Within r2SCAN ΔSCF on r2SCAN+rVV10 geometries, a surface Ni atom (bonded to 4 Si, and to 2 C of the adsorbate; 0.2 Å above the adsorbate-free surface's top heavy atom) beside intact adsorbed benzene on pristine (010) facet of Pnma NiSi (smallest lattice constant b) (θ = 0.89 nm⁻²) (remark: its lab check passed, but had no case like this; the thin slab distorts; the surface is metastable, as it has a lower form) is found to have a Ni 2p3/2 BE shift from the substrate signal of -0.57 eV, a ΔBE_initial(Ni 2p3/2) vs. substrate peak of -0.61 eV and a Ni 2p3/2 core-level shift from the substrate line (final-state part only) of 0.04 eV.